According to PBE+D3(BJ), AlBAs2 [P-4m2, #115] has a computed minimum direct band gap of 0.789 eV.